Calculated properties

HSE predicts that RbUCuS3 [Cmcm] has a highest spin magnetic moment among all atomic sites of 1.864 μ_B. HSE gives a (11-20)-oriented surface of CdAl4Sb4S [#160] (4.3 Å film) a calculated E_g of 2.26 eV.